{"formula": "Cs2PdAs2", "sg": "#63", "xc": "r2SCAN+rVV10", "avg. Bader charge (Cs) [e]": 0.73, "avg. Bader charge (Pd) [e]": -0.28, "avg. Bader charge (As) [e]": -0.59}